{"formula": "intermetallic Ag3Cu2", "sg": "R-3m, no. 166", "case": "lead atom occupying a silver lattice site (Pb_Ag) (next to 12 Ag), sublattice concentration 1/21", "xc": "DFT-LDA", "average DOS within approximately ±0.4 eV of the Fermi level [states/eV per atom]": 0.291}
{"formula": "ordered Hf0.5Ti0.5WO4", "sg": "Imm2, no. 44", "xc": "HSE", "remark": "doubtful: the average over energy may be far from the value at the Fermi level itself, and can even change the other way", "average DOS within approximately ±0.4 eV of the Fermi level [states/eV per atom]": 0.146}
{"formula": "intermetallic MgAgCuIn", "sg": "F-43m, no. 216", "xc": "GGA-PBEsol", "average DOS within approximately ±0.4 eV of the Fermi level [states/eV per atom]": 0.236}
{"formula": "intermetallic Pt4Pd3Al", "sg": "I4/mmm, no. 139", "case": "neutral antisite aluminum on the palladium sublattice (Al_Pd) (next to 4 Pd and 8 Pt), 32-atom supercell", "xc": "r²SCAN+D3(BJ)+SOC", "average DOS within approximately ±0.4 eV of the Fermi level [states/eV per atom]": 0.804}
{"formula": "intermetallic MgAu6Zn5", "sg": "Immm, no. 71", "xc": "HISS", "average DOS within approximately ±0.4 eV of the Fermi level [states/eV per atom]": 0.189}
{"formula": "intermetallic V3Mo2", "sg": "R-3m, no. 166", "xc": "MGGAC", "average DOS within approximately ±0.4 eV of the Fermi level [states/eV per atom]": 0.910}
{"formula": "CaCu2P2", "sg": "P4/nmm", "case": "neutral Ca-on-Cu antisite (5-fold site), 30-atom cell", "xc": "vdW-DF", "average DOS within approximately ±0.4 eV of the Fermi level [states/eV per atom]": 0.248}
{"formula": "palladium", "sg": "Fm-3m, no. 225", "case": "substitutional tungsten dopant (W_Pd), sublattice concentration 1/27", "xc": "rMS-RPBEl", "average DOS within approximately ±0.4 eV of the Fermi level [states/eV per atom]": 1.355}
{"formula": "intermetallic Y2MnNi3Ga4", "sg": "P-4m2, no. 115", "case": "neutral gallium monovacancy (V_Ga) (site 2 of 3), 30-atom supercell", "xc": "r²SCAN", "average DOS within approximately ±0.4 eV of the Fermi level [states/eV per atom]": 0.600, "DOS spin polarization near E_F [%]": -2.39, "maximum atom-resolved spin moment [μ_B]": 3.854}
{"formula": "TiNi2Al5", "sg": "I4/mmm", "case": "neutral Al vacancy (13-fold site), 32-atom cell", "xc": "HSE", "average DOS within approximately ±0.4 eV of the Fermi level [states/eV per atom]": 0.314}
{"formula": "germanium(II) sulfide", "sg": "Amm2, no. 38", "case": "tin atom occupying a germanium lattice site (Sn_Ge) (4-fold site), sublattice concentration 1/12", "xc": "v2-sregTM", "average DOS within approximately ±0.4 eV of the Fermi level [states/eV per atom]": 0.072}
{"formula": "A15 V3Sn", "case": "chromium atom occupying a tin lattice site (Cr_Sn), sublattice concentration 1/8", "xc": "WC", "average DOS within approximately ±0.4 eV of the Fermi level [states/eV per atom]": 1.288}
{"formula": "NbSi7C8", "sg": "P-4m2, no. 115", "xc": "r²SCAN-L", "average DOS within approximately ±0.4 eV of the Fermi level [states/eV per atom]": 0.276}
{"formula": "Mn4Ir2Co4CuAuAl4", "sg": "I-42m, no. 121", "xc": "r²SCAN", "average DOS within approximately ±0.4 eV of the Fermi level [states/eV per atom]": 0.307, "DOS spin polarization near E_F [%]": 39.95, "maximum atom-resolved spin moment [μ_B]": 3.589, "mixing enthalpy with respect to P-4m2 Mn2IrCo2CuAl2 and P-4m2 Mn2IrCo2AuAl2 [meV per atom]": 2.333}
{"formula": "intermetallic TiNbGaAl", "sg": "Pmmm, no. 47", "case": "germanium atom occupying a gallium lattice site (Ge_Ga), sublattice concentration 1/8", "xc": "r²SCAN", "average DOS within approximately ±0.4 eV of the Fermi level [states/eV per atom]": 0.510}
{"formula": "Ca3NiGa3", "sg": "P-1", "xc": "EV93", "average DOS within approximately ±0.4 eV of the Fermi level [states/eV per atom]": 0.647}
{"formula": "intermetallic MgTiPtPd", "sg": "F-43m, no. 216", "case": "neutral platinum monovacancy (V_Pt), 32-atom supercell", "xc": "r²SCAN", "average DOS within approximately ±0.4 eV of the Fermi level [states/eV per atom]": 0.688}
{"formula": "Sn4As3S", "sg": "Cmmm, no. 65", "case": "neutral antisite tin on the arsenic sublattice (Sn_As) (site 1 of 2), 32-atom supercell", "xc": "HISS", "average DOS within approximately ±0.4 eV of the Fermi level [states/eV per atom]": 0.346}
{"formula": "ordered Si0.5Ge0.125Sn0.375", "sg": "P3m1, no. 156", "xc": "BEEF-vdW", "average DOS within approximately ±0.4 eV of the Fermi level [states/eV per atom]": 0.045}
{"formula": "Pd7ZnAs2Te2", "sg": "I4/mmm", "case": "neutral Pd vacancy (10-fold site), 24-atom cell", "xc": "GGA-PBEsol", "average DOS within approximately ±0.4 eV of the Fermi level [states/eV per atom]": 0.426}
{"formula": "TaSn3SSe7", "sg": "P3m1, no. 156", "case": "yttrium atom occupying a tantalum lattice site (Y_Ta), sublattice concentration 1/4", "xc": "r²SCAN+SOC", "average DOS within approximately ±0.4 eV of the Fermi level [states/eV per atom]": 0.147}
{"formula": "A15 Cr3Ge", "case": "aluminum atom occupying a germanium lattice site (Al_Ge), sublattice concentration 1/8", "xc": "DFT-LDA", "average DOS within approximately ±0.4 eV of the Fermi level [states/eV per atom]": 0.716}
{"formula": "lanthanum iridium oxide La5Ir2O12", "sg": "C2/m, no. 12", "xc": "HSE12s", "remark": "doubtful: a missing or small moment may come from starting with too little spin, or none", "average DOS within approximately ±0.4 eV of the Fermi level [states/eV per atom]": 0.195}
{"formula": "nickel palladium iridium silicide NiPdIr4Si4", "sg": "C2/m, no. 12", "xc": "HSE", "average DOS within approximately ±0.4 eV of the Fermi level [states/eV per atom]": 0.313, "mixing enthalpy with respect to P-3m1 NiIr2Si2 and P-3m1 PdIr2Si2 [meV per atom]": 5.657}